With ωB97M-V//ωB97X-D3(BJ), we obtain for a ligand-exchange intermediate for RhCl(PF₃)₂(g) + Al(CH₃)₃(g) → Rh(CH₃)(PF₃)₂(g) + Al(CH₃)₂Cl(g) (singlet state, after bond formation but before bond cleavage) (remark: not checked against measurements) an enthalpy at 298 K relative to the separated reactants of -167.2 kJ/mol.
With RPBE ΔSCF on r²SCAN+rVV10 geometries, we obtain for a Ru atom (bonded to 6 C, and to 3 W of the surface) of intact adsorbed RuCp2 on pristine W(110) (surface concentration Γ = 0.88 nm⁻²) (remark: not checked against measurements; partly dissociated, with a bond stretched by over 18%; less sure for a transition metal in a compound) a core-level Ru 3d5/2 binding-energy shift (relative to Ru bonded to 10 C in gaseous RuCp2, after adding the adsorbate-free surface's work function) of -0.99 eV.
Calculations on Gd-doped wurtzite AlN with Gd on 8.33% of cation sites ((0001) film with ε$_{xx}$ = ε$_{yy}$ = -3% in the film plane, one Al$_{44}$Gd$_{4}$N$_{48}$ SQS supercell, all dipoles reversed together via the layered hexagonal structure) with DFT (r2SCAN) yield a spontaneous polarization (half the charge switched along c) of 142.0 μC/cm².
With hybrid DFT (HSE06), we obtain for B on Si's site next to C on N's site in beta-Si3N4 [P63/m] (in its lowest form at each charge) (remark: the supercell may bias an open shell's anisotropy; not checked against measurements) a lowest principal value of the elastic dipole (positive if it expands the crystal) (charge -1, Fermi level at the valence band top) of -9.7 eV, a middle principal value of the elastic dipole (positive if it expands the crystal) (charge -1, Fermi level at the valence band top) of -3.3 eV and a highest principal value of the elastic dipole (positive if it expands the crystal) (charge -1, Fermi level at the valence band top) of -2.1 eV.